| compound | space group | case | functional | remark | surface energy σ [J m-2] |
|---|---|---|---|---|---|
| cubic CdTe (1 1 0) | F4̄3m | 11.6 Å film | PET-OMAD-S (machine-learned potential) | - | 0.26 |
| Ta2ReRu | Fm-3m | (110) surface, 9.0 Å film | PBEsol | doubtful: it includes the strain energy of another functional's geometry | 2.86 |